| compound | symmetry | system | functional | remark | theoretical band gap [eV] |
|---|---|---|---|---|---|
| rhombohedral CdFeC2O6 | R-3 | alternating spin-up and spin-down (10-10) planes | r2SCAN meta-GGA | - | 1.2 |
| Al6Se5S | P3m1 | - | DFT-LDA | - | 1.2 |
| cubic ordered K0.5Rb0.5UO3 | Fm-3m | - | HLE16 | - | 0.5 |
| orthorhombic Ta3Ti3WIr5 | Cmm2 | 2.5 GPa | GGA-PBEsol | - | 0.0 |
| SiMnSe4 | C2/m | +1% biaxial strain in the (100) plane, other dimensions held | HSE06 hybrid DFT | - | 0.0 |
| tetragonal Mg3Y4Ga | P4/mmm | biaxially strained by +4.5% in the (001) plane | GGA-PBEsol | - | 0.0 |
| rhombohedral LiLa2FeO6 | R-3 | biaxially strained by -2% in the (11-20) plane | HSE06 hybrid DFT | not the ground state | 2.5 |
| rhombohedral NaYPo2 | R-3m | - | LDA (VWN) | - | 0.8 |
| Cd4STe3 | P-43m | on the lattice of Hg4STe3 | GGA-PBEsol | - | 0.5 |
| tetragonal WFeIr2 | P4/mmm | - | PBEsol+DMFT | - | 0.0 |
| tetragonal CoIn6 | P4/mmm | uniaxial [100] strain of +1% | HSE06 hybrid DFT | - | 0.0 |
| monoclinic ScInO3 | P2/m | - | mTASK | - | 3.5 |
| orthorhombic hydrogen chloride | Pnma | 6 GPa | HSE06+D3 | - | 6.8 |
| tetragonal BeZnGe2N4 | I-4 | - | HSE06 hybrid DFT | - | 3.9 |
| monoclinic FeV2S6 | C2/m | uniaxial [010] strain of -1% | PBEsol+DMFT | - | 0.0 |
| tetragonal Pb2CaNSb | P4/mmm | - | DFT-LDA | - | 0.0 |